{"formula": "SrCaNi5Zn5", "sg": "Cmm2", "case": "-1.5% [100] uniaxial strain", "xc": "GGA-PBE", "density of states within about 0.4 eV of the Fermi level [states/eV per atom]": 0.573, "energy relative to the unstrained cell [meV/atom]": 1.284, "uniaxial stress, positive in tension [GPa]": -1.545}
{"formula": "Mo3TaS6Se2", "sg": "P3m1", "case": "biaxially strained by -1.5% in the (0001) plane", "xc": "PBE+D3(BJ)", "density of states within about 0.4 eV of the Fermi level [states/eV per atom]": 0.183, "energy relative to the unstrained cell [meV/atom]": 7.168, "mean in-plane stress, positive in tension [GPa]": -4.103}
{"formula": "TiW3Al2C2", "sg": "P3m1", "xc": "r²SCAN+rVV10", "density of states within about 0.4 eV of the Fermi level [states/eV per atom]": 0.425}
{"formula": "VSn2NbTe8", "sg": "P2/m", "xc": "DFT-LDA", "density of states within about 0.4 eV of the Fermi level [states/eV per atom]": 0.727, "spin polarisation near the Fermi level [%]": 17.70, "largest spin moment on one atom [μB]": 1.435}
{"formula": "W2Nb2Se7Te", "sg": "Pm", "xc": "PBE+D3(BJ)", "density of states within about 0.4 eV of the Fermi level [states/eV per atom]": 0.470}
{"formula": "TiRu3O8", "sg": "Immm", "case": "biaxially strained by +1.6% in the (001) plane", "xc": "revPBE", "density of states within about 0.4 eV of the Fermi level [states/eV per atom]": 0.697}
{"formula": "NbMo3S8", "sg": "Imm2", "xc": "PBE+rVV10L", "remark": "doubtful", "density of states within about 0.4 eV of the Fermi level [states/eV per atom]": 0.241}
{"formula": "CaZrRh2In10", "sg": "Pmmm", "case": "-1.2% [001] uniaxial strain", "xc": "WC", "density of states within about 0.4 eV of the Fermi level [states/eV per atom]": 0.418}
{"formula": "TaNbC2", "sg": "C2/m", "xc": "GGA-PBE", "density of states within about 0.4 eV of the Fermi level [states/eV per atom]": 0.340}
{"formula": "La2Ag3Pd3Al4", "sg": "Amm2", "xc": "GGA-PBEsol", "density of states within about 0.4 eV of the Fermi level [states/eV per atom]": 0.543}
{"formula": "ZrTa6C7", "sg": "R-3m", "case": "+2% [0001] uniaxial strain", "xc": "r²SCAN", "density of states within about 0.4 eV of the Fermi level [states/eV per atom]": 0.285}
{"formula": "Nb7Co6", "sg": "R-3m", "case": "+1% [0001] uniaxial strain", "xc": "MS2", "density of states within about 0.4 eV of the Fermi level [states/eV per atom]": 0.970}
{"formula": "Cu2SnS3", "sg": "Cm", "case": "Cm atomic arrangement", "xc": "LAK", "density of states within about 0.4 eV of the Fermi level [states/eV per atom]": 0.315}
{"formula": "fcc Ni", "xc": "LDA (VWN)", "remark": "doubtful: the average over energy may be far from the value at the Fermi level itself, and can even change the other way", "density of states within about 0.4 eV of the Fermi level [states/eV per atom]": 2.171}
{"formula": "GaB5N4As2", "sg": "P3m1", "case": "at a pressure of 2 GPa", "xc": "rev-vdW-DF2", "remark": "doubtful", "density of states within about 0.4 eV of the Fermi level [states/eV per atom]": 0.106}
{"formula": "Hf2TiNiSi8", "sg": "Pm", "case": "biaxially strained by +1.5% in the (001) plane", "xc": "GGA-PBE", "density of states within about 0.4 eV of the Fermi level [states/eV per atom]": 0.286}